Simulation summary

1. C8H8HoNO9 (space group P-1, no. 2): r²SCAN+rVV10 mean Bader charge on nitrogen atoms -1.36 e, mean Bader charge on hydrogen atoms 0.42 e, mean Bader charge on holmium atoms 2.32 e, mean Bader charge on carbon atoms 0.89 e, mean Bader charge on oxygen atoms -1.27 e
2. Sb (space group Cmce, no. 64): r²SCAN+rVV10 mean Bader charge on antimony atoms 0.00 e
3. NH4Fe(HCO2)Cl2 (space group C2/c, no. 15): r²SCAN+U+rVV10 mean Bader charge on nitrogen atoms -1.17 e, mean Bader charge on hydrogen atoms 0.42 e, mean Bader charge on iron atoms 1.43 e, mean Bader charge on carbon atoms 1.70 e, mean Bader charge on oxygen atoms -1.29 e, mean Bader charge on chlorine atoms -0.74 e
4. UFe2B6 (space group Immm): r2SCAN meta-GGA mean Bader charge on uranium atoms 1.62 e, mean Bader charge on iron atoms 0.51 e, mean Bader charge on boron atoms -0.44 e
5. Pt2BaSb2 (space group C2/m, no. 12): r2SCAN meta-GGA mean Bader charge on barium atoms 1.32 e, mean Bader charge on platinum atoms -0.97 e, mean Bader charge on antimony atoms 0.31 e
6. Zn11ZrMg (space group C2/m, no. 12): r2SCAN meta-GGA mean Bader charge on magnesium atoms 1.56 e, mean Bader charge on zirconium atoms 1.38 e, mean Bader charge on zinc atoms -0.27 e
7. SnPt3La2Ge4 (space group P-4m2, no. 115): r2SCAN meta-GGA mean Bader charge on lanthanum atoms 1.61 e, mean Bader charge on platinum atoms -1.23 e, mean Bader charge on tin atoms 0.19 e, mean Bader charge on germanium atoms 0.07 e
8. U2LiRbSe5 (space group I4/mcm, no. 140): r²SCAN+rVV10 mean Bader charge on rubidium atoms 0.81 e, mean Bader charge on lithium atoms 0.88 e, mean Bader charge on uranium atoms 1.95 e, mean Bader charge on selenium atoms -1.12 e
9. Au2Pt4La3 (space group C2/m, no. 12): r2SCAN meta-GGA mean Bader charge on lanthanum atoms 1.69 e, mean Bader charge on platinum atoms -0.95 e, mean Bader charge on gold atoms -0.64 e
10. TiZnSr2S5 (space group Cmc21, no. 36): r2SCAN meta-GGA mean Bader charge on strontium atoms 1.54 e, mean Bader charge on zinc atoms 0.92 e, mean Bader charge on titanium atoms 1.90 e, mean Bader charge on sulfur atoms -1.18 e
11. Zn7AgCa2 (space group P-4m2, no. 115): r2SCAN meta-GGA mean Bader charge on calcium atoms 1.40 e, mean Bader charge on silver atoms -0.56 e, mean Bader charge on zinc atoms -0.32 e
12. LaAg2KCl6 (space group R3, no. 146): r²SCAN+rVV10 mean Bader charge on potassium atoms 0.87 e, mean Bader charge on silver atoms 0.62 e, mean Bader charge on lanthanum atoms 2.13 e, mean Bader charge on chlorine atoms -0.70 e
13. Y6Pd2C (space group P21/c): r2SCAN meta-GGA mean Bader charge on yttrium atoms 1.39 e, mean Bader charge on palladium atoms -2.74 e, mean Bader charge on carbon atoms -2.40 e
14. Zr2Au3Al4 (space group Cmce): r2SCAN meta-GGA mean Bader charge on zirconium atoms 1.33 e, mean Bader charge on gold atoms -2.60 e, mean Bader charge on aluminum atoms 1.29 e
15. Sn3ZrLa4 (space group I4/mcm, no. 140): r2SCAN meta-GGA mean Bader charge on lanthanum atoms 1.15 e, mean Bader charge on zirconium atoms 0.74 e, mean Bader charge on tin atoms -1.78 e
16. AgBaLiSiS4 (space group I-4, no. 82): r2SCAN meta-GGA mean Bader charge on lithium atoms 0.89 e, mean Bader charge on silver atoms 0.40 e, mean Bader charge on barium atoms 1.52 e, mean Bader charge on silicon atoms 2.71 e, mean Bader charge on sulfur atoms -1.38 e
17. InPt2Y2 (space group Cmmm, no. 65): r2SCAN meta-GGA mean Bader charge on yttrium atoms 1.73 e, mean Bader charge on platinum atoms -1.48 e, mean Bader charge on indium atoms -0.52 e
18. YIrAl2 (space group Cmcm): r2SCAN meta-GGA mean Bader charge on yttrium atoms 1.70 e, mean Bader charge on iridium atoms -4.29 e, mean Bader charge on aluminum atoms 1.29 e
19. CoBaSi2 (space group Pmmn, no. 59): r2SCAN meta-GGA mean Bader charge on barium atoms 1.11 e, mean Bader charge on cobalt atoms -0.82 e, mean Bader charge on silicon atoms -0.14 e
20. La6P5Se (space group C2/m, no. 12): r²SCAN+rVV10 mean Bader charge on lanthanum atoms 1.69 e, mean Bader charge on phosphorus atoms -1.76 e, mean Bader charge on selenium atoms -1.37 e
21. Ga2CuLaSi (space group Imm2, no. 44): r2SCAN meta-GGA mean Bader charge on lanthanum atoms 1.47 e, mean Bader charge on copper atoms -0.33 e, mean Bader charge on gallium atoms -0.26 e, mean Bader charge on silicon atoms -0.62 e
22. C15H15NO5 (space group P-1, no. 2): r²SCAN+rVV10 mean Bader charge on carbon atoms 0.41 e, mean Bader charge on hydrogen atoms 0.08 e, mean Bader charge on oxygen atoms -1.20 e, mean Bader charge on nitrogen atoms -1.27 e
23. ZnNiSc2 (space group P4/mmm, no. 123): r2SCAN meta-GGA mean Bader charge on scandium atoms 1.47 e, mean Bader charge on nickel atoms -1.61 e, mean Bader charge on zinc atoms -1.33 e
24. NiTaRb2Se4 (space group Fddd, no. 70): r²SCAN+rVV10 mean Bader charge on rubidium atoms 0.82 e, mean Bader charge on nickel atoms 0.33 e, mean Bader charge on tantalum atoms 1.73 e, mean Bader charge on selenium atoms -0.93 e
25. Ni5Co4 (space group I4/m, no. 87): r2SCAN meta-GGA mean Bader charge on cobalt atoms 0.10 e, mean Bader charge on nickel atoms -0.08 e
26. C6H8ClN3O2 (space group P21/c, no. 14): r²SCAN+rVV10 mean Bader charge on carbon atoms 0.48 e, mean Bader charge on hydrogen atoms 0.10 e, mean Bader charge on oxygen atoms -0.51 e, mean Bader charge on nitrogen atoms -0.76 e, mean Bader charge on chlorine atoms -0.32 e
27. AgRh4Mg5 (space group P4/mmm, no. 123): r2SCAN meta-GGA mean Bader charge on magnesium atoms 1.58 e, mean Bader charge on rhodium atoms -1.69 e, mean Bader charge on silver atoms -1.13 e
28. Ti6Ba2O11N2 (space group C2/m, no. 12): r2SCAN meta-GGA mean Bader charge on barium atoms 1.64 e, mean Bader charge on titanium atoms 2.26 e, mean Bader charge on oxygen atoms -1.26 e, mean Bader charge on nitrogen atoms -1.53 e
29. DyPdSb (space group P63mc): r2SCAN meta-GGA mean Bader charge on dysprosium atoms 1.62 e, mean Bader charge on palladium atoms -0.89 e, mean Bader charge on antimony atoms -0.73 e
30. AlAgCsF6 (space group Pnma, no. 62): r2SCAN meta-GGA mean Bader charge on cesium atoms 0.95 e, mean Bader charge on silver atoms 1.31 e, mean Bader charge on aluminum atoms 2.64 e, mean Bader charge on fluorine atoms -0.82 e
31. WErO4Br (space group P-1, no. 2): r2SCAN meta-GGA mean Bader charge on erbium atoms 2.26 e, mean Bader charge on tungsten atoms 3.01 e, mean Bader charge on oxygen atoms -1.14 e, mean Bader charge on bromine atoms -0.71 e
32. AlNa3B4O9 (space group P21/m, no. 11): r2SCAN meta-GGA mean Bader charge on sodium atoms 0.89 e, mean Bader charge on aluminum atoms 2.57 e, mean Bader charge on boron atoms 2.42 e, mean Bader charge on oxygen atoms -1.66 e